DFT results

ScZr4Co2Ni3Sn5 (space group #5); r²SCAN; average formation energy E_f for a vacancy set: 2.60 eV
La3CoSi3I (space group #160); r²SCAN; density: 5.72 g/cm^3; E_coh: 4.85 eV atom⁻¹; total DOS at the Fermi energy: 0.464 per eV per atom
GaVO3 (space group P63/mmc); r2SCAN+U; density: 5.40 g/cm^3; decomposition energy (negative if stable): 63 meV per atom
KMg2PTe (space group C2/m), Si on P's site; r2SCAN, against HSE06's band edges; donor depth below Ec: 2.19 eV; acceptor level above the VBM: 1.36 eV; distance of the deepest charge transition level from the closer band edge: 1.36 eV
Ga11Al12Ge2As23 (space group #156); r2SCANh; E_form: -0.51 eV atom⁻¹
ScFeB2(201) (space group #62); r²SCAN; surface formation energy: 2.63 J m-2
Hf8Zr7SbO32 (space group #35); r²SCAN; density: 8.25 g/cm^3; decomposition energy (negative if stable): 56 meV per atom; E_coh: 7.41 eV atom⁻¹
La2HgO2Te2(101) (space group #137); r²SCAN; surface formation energy: 0.60 J m-2
LaSiC6 (space group #2); r2SCAN+D4; magnetic moment per atom: 0.00 μ_B/atom
AlVSi7O18 (space group #1); r2SCAN+rVV10; self-trapping energy EST of a hole: 0.71 eV; depth of the in-gap state of the self-trapped hole: 1.96 eV
Mn2TiO5 (space group #15); HSE; max. atomic moment: 3.24 μ_B; saturation magnetisation μ_0M_s: 0.00 T; magnetic energy difference ΔE = E_other − EFM (lowest-energy other order): -34 meV per magnetic atom
Tl2Zn2Mo3O12 (space group P213); r²SCAN; density: 5.47 g/cm^3; decomposition energy (negative if stable): 11 meV per atom; E_coh: 4.92 eV atom⁻¹